## C interstitial near the interface of SiO2 on both c-plane faces of 4H-SiC (model no. 3), 0.6 Å into the amorphous SiO2 from interface 2, the C face, (000-1), of 4H-SiC against SiO2, bonded to 1 C + 1 O at charge +2, bonded to 1 C + 1 H + 2 Si at charge -2
HSE06 hybrid DFT results
remark: one site in one model; the defect moves or rebonds away from this site
net spin magnetic moment in charge state -2: 0.00 μ_B
minimum bond length at the C atom (C–H bond), charge state -2: 1.091 Å
IAO charge of the C atom, charge state -2: -0.74 e

## O interstitial defect in the vicinity of the orthorhombic HfO2(100)/a-SiO2 interface, 0.1 Å into the orthorhombic HfO2 from interface 1, bonded to 4 Hf at charge +1, bonded to 3 Hf at charge -2
HSE06 hybrid DFT results
remark: one site in one model; the defect moves or rebonds away from this site
net spin magnetic moment in charge state 0: 0.00 μ_B
minimum bond length at the O atom (O–Hf bond), charge state 0: 2.126 Å
IAO charge of the O atom, charge state 0: -0.81 e

## interstitial H near the interface of SiO2 on GaN(1-100), 4.6 Å into the amorphous SiO2 from interface 1, bonded to 1 O at charge +1, bonded to 1 Si at charge -1
HSE06 hybrid DFT results
remark: one site in one model; its depth differs with its charge
net spin magnetic moment in charge state -1: 0.00 μ_B
minimum bond length at the H atom (H–Si bond), charge state -1: 1.483 Å
IAO charge of the H atom, charge state -1: -0.23 e

## N on Si's site with added H near the interface of SiO2 on Si0.75Ge0.25(001) strained to Si, 2.4 Å into the Si0.75Ge0.25 from interface 1
HSE06 hybrid DFT results
remark: one site in one model
net spin magnetic moment in charge state +1: 1 μ_B
max. Hirshfeld spin per atom (Si, q = +1): 0.44 μ_B

## an O vacancy with added NH near the interface of amorphous SiO2 on amorphous InGaZnO4, 1.3 Å into the amorphous InGaZnO4 from interface 1
HSE06 hybrid DFT results
remark: one site in one model; the passivant doesn't stay bonded at the defect; the defect moves or rebonds away from this site
net spin magnetic moment in charge state +5: 1 μ_B
max. Hirshfeld spin per atom (N, q = +5): 0.55 μ_B

## N vacancy with added OH near the interface of Si3N4 on the polar faces of GaN, 1.4 Å into the GaN from interface 1, the Ga face, (0001), of GaN against Si3N4
HSE06 hybrid DFT results
remark: one site in one model; the passivant doesn't stay bonded at the defect
net spin magnetic moment in charge state +2: 0.00 μ_B

## regular Si atom (as a self-trapping site) near the interface of HfO2/nitrided SiO2 on Si(001), 1.2 Å into the amorphous SiO2 from interface 2, the first interface of SiO2 with HfO2, at a site bonded to 4 O
HSE06 hybrid DFT results
remark: one site in one model
net spin magnetic moment in charge state 0: 0.00 μ_B